Calculations on the point defect I$_\text{Te}$ (site 1 of 2) in mitrofanovite Pt$_{3}$Te$_{4}$ in R$\bar{3}$m (1/16 substitution) with v2-sregTM yield an electronic DOS in a window of about ±0.4 eV centered on the Fermi energy of 0.360 states/eV per atom.
Calculations on Tl$_{4}$ZrTe$_{4}$ in C2/m with DFT (PBEsol) yield a Voigt–Reuss–Hill shear modulus of 11.29 GPa, an aggregate Young's modulus Y (VRH) of 28.73 GPa, a Poisson's ratio (Hill) of 0.273, a longitudinal acoustic velocity (polycrystalline average) of 2.108 km s⁻¹ and a v$_{t}$ (polycrystal) of 1.179 km s⁻¹.
Calculations on Zr$_{2}$ZnN in R$\bar{3}$m with DFT (r2SCAN) yield a mean atomic volume of 16.1 Å³/atom.
Calculations on Sb substituting for Ni in V3Ni in Pm-3n (12.5% Sb) with DFT (r2SCAN) yield an electronic DOS in a window of about ±0.4 eV centered on the Fermi energy of 1.207 states/eV per atom.